compound	symmetry	case	method	remark	result
In3P2Sb	P3m1	-	DFT-PBE	doubtful: it includes the strain energy of another functional's geometry	formation energy -0.2 eV atom⁻¹
monoclinic Li4Nb3Mn3Te2O16	Cm	uniaxially strained by +2.4% along [010]	PET-OMat-S (machine-learned potential)	not the ground state	elastic strain energy 3.027 meV/atom; uniaxial stress (tension positive) 3.123 GPa